Simulation summary

compound; symmetry; system; method; remark; result
FeCu₂Al₄; I4/mmm, no. 139; -; DFT (r2SCAN); -; "unit cell dimension a 4.056 Å; c-axis lattice parameter 11.67 Å; crystal density 5.032 g/cm3; ⟨dNN⟩ 2.444 Å"
CaAg₂Ga₃; P6/mmm, no. 191; -; PET-MAD-S 1.6 (machine-learned potential); -; "shear modulus (VRH average) 30.13 GPa; E_VRH 78.88 GPa; elastic stiffness c11 105.5 GPa; elastic stiffness c12 45.03 GPa; elastic stiffness c13 44.47 GPa; elastic stiffness c33 146.6 GPa"
TlCu₂InCl₆; R3̄, no. 148; -; DFT (r2SCAN); -; cell volume per atom 27.7 Å³ per atom
AlP; P4₂/mnm, no. 136; -; DFT (r2SCAN); -; cell volume per atom 21.4 Å³ per atom
Ba₂SrAs₂; P3̄m1, no. 164; +1.5% biaxial strain in (0001), no Poisson relaxation; DFT (PBEsol); without LO-TO splitting; highest optical phonon frequency at Γ 134 1/cm
HfNb2Al; P4/mmm; -; PBEsol+DMFT; -; "maximum long-time d-shell magnetic moment in the paramagnetic phase 0.137 μ_B; largest instantaneous d-shell magnetic moment 1.766 μ_B; ratio of the quasiparticle effective mass to the band mass 1.097"
Al3P2As; Imm2; +1.6% biaxial strain in the (001) plane; PET-OMAD-S (machine-learned potential); -; "average lattice thermal conductivity at 300 K 37.53 W/(m·K); mean phonon thermal conductivity κph at 300 K, excluding phonon-isotope scattering 37.53 W/(m·K)"
Sc₂HfSe₄; Cmmm, no. 65; -; SevenNet-0 (machine-learned potential); -; "shear modulus (VRH average) 28.27 GPa; E_VRH 72.71 GPa; VRH Poisson's ratio 0.286; longitudinal acoustic velocity (polycrystalline average) 3.928 km/s; polycrystalline transverse sound velocity 2.150 km/s; θD from elastic constants 252.2 K"